{"compound": "a single N adatom on Ir(100)", "method": "r²SCAN+rVV10", "nearest-neighbour distance to Ir at the saddle point for the most facile hop [Å]": 1.87, "elevation above the unadsorbed surface's outermost atom at the activated state of the easiest hop [Å]": 1.20, "q_Bader at the saddle point of the easiest hop [e]": -0.72, "magnitude of the adatom's Hirshfeld spin moment at the transition state of the lowest-barrier hop [μ_B]": 0.00}